Compound  Space group  System  Functional  Remark  Result
adsorbate-free Co (0001) facet  -  C atom (in C5H5Co; bonded to H, 2 C and Co; one of 5 alike) of the adsorbed product of the step Co(C5H5)(CO)* → Co(C5H5)* + CO* (earlier: CoCp(CO)2 dissociates at its bond to CO), surface coverage 1.19 nm⁻²  r²SCAN ΔSCF on r²SCAN+rVV10 geometries  its lab check passed, but had no case like this; the product may have lower forms  core-level C 1s binding energy (from the Fermi level, calibrated to one measured line) 283.88 eV
Ru(0001) (clean surface)  -  ordered monolayer of the sulfonic acid C10H5F17O3S (R-SO3H → RSO3* + ½ H2, R = 1H,1H,2H,2H-perfluorodecyl)  r²SCAN+rVV10 on rev-vdW-DF2 geometries  this kind of calculation missed its lab check  packing density with the lowest energy per molecule (out of 2.27, 2.65 and 3.17) 3.17 molecules/nm²
diamond-cubic germanium  No. 227  Cr interstitial (Crᵢ), +1 charge state with 5 unpaired e⁻, excluding scattering by free carriers  PBEsol (partly with r²SCAN force constants) + T-matrix and Boltzmann transport  the same calculation in r2SCAN missed its lab check on dopants that give free carriers; leaves out scattering by the defect's spin or reorientation; the host's gap nearly or wholly closes in this functional; rough, as an atom is too loosely held to be harmonic; sensitive to a small gap between the defect's levels  threshold defect concentration (lowering the lattice thermal conductivity at 300 K by 10%) 5e+18 cm⁻³; threshold defect concentration (lowering the lattice thermal conductivity at 300 K by 50%) 1.3e+20 cm⁻³
Co diffusion along the Σ27 (115)[1-10] symmetric tilt grain boundary in fcc Cu  -  -  PBEsol  the same calculation in r2SCAN missed its lab check  segregation energy from its most stable site in bulk Cu (negative if bound) 0.05 eV